1. GaZnBa$_2$ [Imm2, No. 44]: HSE06 hybrid DFT (remark: doubtful) average DOS within approximately ±0.2 eV of the Fermi level 0.462 states/eV per atom
2. FeIr4AgGa2 [P4/mmm]: DFT (PBEsol) average DOS within approximately ±0.2 eV of the Fermi level 0.582 states/eV per atom, degree of spin polarisation around E$_F$ 3.54 %, max. atomic spin moment m$_s$ 3.071 Bohr magnetons, magnetocrystalline anisotropy energy (MAE, easy axis positive) -0.453 meV atom⁻¹, E$_{MCA}$/V (easy axis positive) -5.173 MJ/m³, orbital contribution to the magnetic moment of the most magnetic element 0.086 Bohr magnetons
3. SnCuNiPd [Pmmm, No. 47]: HSE06 hybrid DFT average DOS within approximately ±0.2 eV of the Fermi level 0.312 states/eV per atom, mean Fermi speed 7.903 10⁵ m/s, arithmetic mean of the Voigt and Reuss shear moduli 55.78 GPa, Young's modulus (Voigt–Reuss–Hill average) 149.1 GPa, isotropic Poisson ratio (VRH) 0.337, v$_L$ (polycrystal) 4.734 km/s
4. GaCu$_4$ [I4/m, No. 87]: r2SCAN meta-GGA average DOS within approximately ±0.2 eV of the Fermi level 0.289 states/eV per atom
5. Al$_2$WZr$_2$ [P4/mbm, No. 127], fixed Zr$_2$WSi$_2$ cell: vdW-DF3-opt1 average DOS within approximately ±0.2 eV of the Fermi level 0.699 states/eV per atom
6. LaB6 [Pm-3m], on the lattice of CaB6: HSE06 hybrid DFT average DOS within approximately ±0.2 eV of the Fermi level 0.107 states/eV per atom
7. Pd$_7$Ti [Fm$\bar{3}$m, No. 225], at p = 3 GPa: optB86b-vdW average DOS within approximately ±0.2 eV of the Fermi level 1.089 states/eV per atom
8. In$_5$MnLa [P4/mmm, No. 123], -0.5% (100) biaxial strain: r2SCAN meta-GGA average DOS within approximately ±0.2 eV of the Fermi level 0.516 states/eV per atom, degree of spin polarisation around E$_F$ -11.13 %, max. atomic spin moment m$_s$ 3.738 Bohr magnetons
9. Al$_2$CrNb$_3$C$_2$ [P3m1, No. 156]: r2SCAN meta-GGA average DOS within approximately ±0.2 eV of the Fermi level 0.392 states/eV per atom, arithmetic mean of the Voigt and Reuss shear moduli 121.0 GPa, Young's modulus (Voigt–Reuss–Hill average) 298.4 GPa, elastic constant C$_{11}$ 332.3 GPa, elastic constant C$_{12}$ 103.8 GPa, elastic constant C$_{13}$ 125.6 GPa
10. Al$_5$Ru$_4$Ni [P3m1, No. 156]: DFT (PBEsol) average DOS within approximately ±0.2 eV of the Fermi level 0.631 states/eV per atom
11. AlPd$_6$Mg [P4/mmm, No. 123]: HSE06 hybrid DFT average DOS within approximately ±0.2 eV of the Fermi level 0.658 states/eV per atom
12. nickel trialuminide (NiAl$_3$) [Pmmm, No. 47], +1.6% biaxial strain in (001), no Poisson relaxation: DFT (PBEsol) average DOS within approximately ±0.2 eV of the Fermi level 0.408 states/eV per atom, mean Fermi speed 7.654 10⁵ m/s, elastic strain energy 5.578 meV atom⁻¹, ⟨σ$_∥$⟩ (tension positive) 3.793 GPa
13. Au$_4$PdY [F$\bar{4}$3m, No. 216]: LDA (VWN) average DOS within approximately ±0.2 eV of the Fermi level 0.542 states/eV per atom
14. CuAuPS$_4$ [I$\bar{4}$, No. 82]: DFT (PBEsol) average DOS within approximately ±0.2 eV of the Fermi level 0.559 states/eV per atom
15. Al$_5$Co$_2$Ta [I4/mmm, No. 139]: MS-PBEl average DOS within approximately ±0.2 eV of the Fermi level 0.161 states/eV per atom
16. IrBa$_2$O$_6$ [Fm$\bar{3}$m, No. 225], +4.5% biaxial strain in (110), no Poisson relaxation: r2SCAN+SOC average DOS within approximately ±0.2 eV of the Fermi level 0.689 states/eV per atom, elastic strain energy 24.22 meV atom⁻¹, ⟨σ$_∥$⟩ (tension positive) 5.017 GPa
17. TiSTe [P3m1, No. 156]: HSE06+D3(BJ) average DOS within approximately ±0.2 eV of the Fermi level 0.200 states/eV per atom
18. platinum monoboride (PtB) [Cmcm, No. 63], fixed NiB cell: DFT (PBEsol) average DOS within approximately ±0.2 eV of the Fermi level 0.171 states/eV per atom, mean Fermi speed 8.907 10⁵ m/s
19. PuIn2 [Fd-3m]: HISS (remark: doubtful: the average over energy may be far from the value at the Fermi level itself, and can even change the other way) average DOS within approximately ±0.2 eV of the Fermi level 1.307 states/eV per atom
20. Cd2LaInSi [I4mm]: M06-SX average DOS within approximately ±0.2 eV of the Fermi level 0.379 states/eV per atom
21. PdTe [Fm-3m]: DFT-LDA average DOS within approximately ±0.2 eV of the Fermi level 0.585 states/eV per atom, mean Fermi speed 9.790 10⁵ m/s, total energy with respect to the P63/mmc structure 90.12 meV atom⁻¹
22. W$_6$SeS$_3$ [Amm2, No. 38]: HSE06 hybrid DFT average DOS within approximately ±0.2 eV of the Fermi level 0.562 states/eV per atom
23. CoTiGe [P$\bar{6}$2m, No. 189], ε_[0001] = +1.6%, uniaxial: r2SCAN meta-GGA average DOS within approximately ±0.2 eV of the Fermi level 0.625 states/eV per atom, degree of spin polarisation around E$_F$ 15.69 %, max. atomic spin moment m$_s$ 0.525 Bohr magnetons
24. Ir$_2$TiSc [P4/mmm, No. 123], fixed ScTiNi$_2$ cell: vdW-DF-cx average DOS within approximately ±0.2 eV of the Fermi level 0.773 states/eV per atom, mean Fermi speed 3.683 10⁵ m/s